Simulation summary

Formula  Symmetry  Functional  Result
Co2PtAl  Pmmm  PET-OMat-S (machine-learned potential)  lowest Γ-point phonon frequency excluding acoustic modes (imaginary reported as negative) 119.6 1/cm
MoWS2Te2  Cm  HSE06@PBE  theoretical E_gap 1.3 eV